Calculated properties

ZnO (space group P63mc) doped with 2.6×10²¹ cm⁻³ V (6.25% of the Zn sublattice), periodic array of neutral dopants, at the undoped r2SCAN lattice
functional: r2SCAN meta-GGA
remark: not checked against measurements
shift of the Fermi level relative to the conduction band edge due to spin-orbit coupling (rigid-band undoped host, same electron count): 0.000 eV

GaN (P63mc), ordered alloy with In on 1 of 4 Ga sites, wurtzite structure, neutral Ga3InN4 cell of symmetry P3m1, In fills whole (0001) planes, in shear on (10-10) along [-12-10], other stresses relaxed
functional: RPBE
shear stress (true) at 21% applied shear strain: 13.5 GPa
shear stress (true) at 24.5% applied shear strain: 14.3 GPa
shear stress (true) at 28% applied shear strain: 14.5 GPa
shear stress (true) at 31.5% applied shear strain: 14.1 GPa